When KZr10O2N9 (space group R3m) is calculated with r2SCAN meta-GGA, the heat of formation is -2.09 eV atom⁻¹.
When BaRhSi (space group P4/nmm) is calculated with r2SCAN meta-GGA, the heat of formation is -0.85 eV atom⁻¹.
We ran DFT (PBEsol) on MgZnAlO₂(BO₃) (space group Pbam, no. 55) and found that its heat of formation is -2.51 eV atom⁻¹.
We ran r2SCAN+rVV10 on ScNbC2 (space group R-3m) and found that its heat of formation is -0.78 eV atom⁻¹.
We ran r2SCAN meta-GGA on CuCd₂ZnS₄ (space group I4̄2m, no. 121) and found that its heat of formation is -0.64 eV atom⁻¹.
We ran r2SCAN meta-GGA on Sc₂ZrTlP₂S₂ (space group R3̄m, no. 166) and found that its heat of formation is -1.60 eV atom⁻¹.
We ran r2SCAN+D4 on BiCu₂SbS₄ (space group P2₁/m, no. 11) and found that its heat of formation is -0.34 eV atom⁻¹.
We ran r2SCAN meta-GGA on LiMgNi₃Al₂ (space group I4mm, no. 107) and found that its heat of formation is -0.40 eV atom⁻¹.
When Mg8Hg23TcSe32 (space group P-42m) is calculated with r2SCAN+rVV10, the heat of formation is -0.49 eV atom⁻¹.
We ran r2SCAN meta-GGA on TiAg₂Al₂ (space group Cmmm, no. 65) and found that its heat of formation is -0.22 eV atom⁻¹.
When YBi3O6 (space group R3) is calculated with r2SCAN meta-GGA, the heat of formation is -1.91 eV atom⁻¹.
We ran r2SCAN+rVV10 on Hf₆Ga₃Ge₆SiTe₂ (space group Imm2, no. 44) and found that its heat of formation is -0.61 eV atom⁻¹.